DFT results

Ba2Ca5 (C2/m); PET-OMat-S (machine-learned potential); formation energy 0.0 eV per atom
TiV3O8 (Cmmm); PBE; cell length a 6.487 Å; unit-cell parameter b 6.521 Å; c 5.749 Å
Ti2InC (P63/mmc); PBE; N(E) within ~0.4 eV of EF 0.378 states/eV per atom
TiMo2SiC4 (P3m1), V(C) (q = 0) defect (site 6 of 8), 48-atom cell, from the pure elements; PET-MAD-S 1.6 (machine-learned potential); defect formation enthalpy ΔHf 1.0 eV
lithium bismuthide(0001) (P63/mmc), 8.5 Å film; HSE06; ionization potential 3.4 eV; vs expt.: Li3Bi (Fm-3m): ionisation energy 3.6 eV (photoemissive threshold)
MnFeCo2P2 (Pmn21); SevenNet-l3i5 (machine-learned potential); formation energy -0.6 eV per atom
ScGe2SbS5 (P3m1), 2D sheet, 2 layers; rev-vdW-DF2; cleavage energy Ecl 0.4 J m⁻²
Zn6P3I2Br (P31m); PET-OMAD-S (machine-learned potential); bulk modulus B0 31 GPa
pyrite-type SiP2 (Pa-3), Ge substituting for Si, 1 in 8; r²SCAN; N(E) within ~0.4 eV of EF 0.115 states/eV per atom
InAlO3(010) (Cc), 12.3 Å film; PBE+D3; ionization potential 6.5 eV
Li4NH (I41/a), (001) surface, 9.8 Å film; r²SCAN; surface energy γ 0.9 J m⁻²
Cu3Al2(001) (C2/m), 10.3 Å film; r²SCAN; work function Φ 4.4 eV
MgZnGeSiN4 (P1); PET-MAD-S 1.6+D3(BJ) (machine-learned potential); formation energy -0.9 eV per atom
CsRbScTlCl6 (F-43m); rSCAN (remark: doubtful: it includes the strain energy of another functional's geometry); mixing energy relative to Cs2ScTlCl6 and Rb2ScTlCl6 in the Fm-3m structure 0.096 meV/atom
MgZn3SnSiO8 (R3m); r²SCAN; mean high-frequency relative permittivity 3.858; n_avg (long-wavelength limit, mean over directions) 1.964; optical anisotropy Δn (ne − no) 0.019
HfZr2Ti2N5 (R3m); SevenNet-l3i5 (machine-learned potential); second-order elastic constant C44 155.9 GPa; νH 0.284
zirconium nitride chloride, V(Zr) (q = 0) defect in a sheet, 24-atom cell; revTPSS (remark: doubtful: the run may have ended in a false, metastable or unconverged electronic or spin state); electron affinity (EA) 6.4 eV
NbAl12(001) (Im-3), 3.8 Å film; PBEsol; surface energy γ 1.3 J m⁻²
TiSi, (010) film, about 9 Å thick, with Cu for the outermost Si; PBE; nearest-neighbor distance averaged over all atoms 2.469 Å; vertical height h between the lowest and highest atoms 7.526 Å; distance from a substituent to the closest unsubstituted atom of the slab 2.417 Å
Co2NiSi6 (C2/m), neutral Ni vacancy, 36-atom cell; r²SCAN; N(E) within ~0.4 eV of EF 0.251 states/eV per atom
Ga4PN3 (P-43m), Se(N) defect, 1 in 12; r²SCAN; calculated HOMO-LUMO energy gap ΔEHL 0.000 eV
CoNiSi2(010) (Pmn21), 15.4 Å film; PBEsol; work function Φ 5.0 eV
CaAu2Cd, (110)-oriented film, about 7 Å thick, with Ag for the outermost Ca; PBEsol; work function Φ 4.5 eV
CdHgSSe (R3m), Cu(Cd) defect, 25% Cu; r²SCAN; calculated HOMO-LUMO energy gap ΔEHL 0.000 eV
H2CoO2 (C2/m), V(H) (q = 0) defect, 30-atom cell; rVV10 (remark: doubtful); largest displacement of a host atom 0.487 Å
TiSiC2(11-20) (R3m), 7.9 Å film; PBE (remark: doubtful: it includes the strain energy of another functional's geometry); surface energy γ 2.0 J m⁻²
wurtzite mercury selenide(11-20), 8.7 Å film; PBEsol; ionization potential 5.5 eV; vs expt.: HgSe (F-43m): ionisation energy 5.8 eV (photoelectric threshold)
α-quartz SiO2 (P3221); HSE06@PBE; calculated largest Eg near the Fermi energy 7.537 eV; calculated HOMO-LUMO energy gap ΔEHL 7.537 eV; vs expt.: band gap 9.0 eV (quartz, approximate)
cadmium chloride (R-3m), 2D sheet, 2 layers; r2SCAN+D3(BJ); effective mass of electrons 0.42 m_0
InGa2AlSb4 (Cm); SevenNet-l3i5 (machine-learned potential); bulk modulus B0 34 GPa
TaWMoS6 (Cm), 2D sheet, 1 layer; r2SCAN+D3(BJ); N(E) within ~0.2 eV of EF 0.282 states/eV per atom
In3AlGaAs5(010) (Cm), 8.4 Å film; r2SCAN+D3(BJ)-ATM (remark: doubtful: it includes the strain energy of another functional's geometry); surface energy γ 0.7 J m⁻²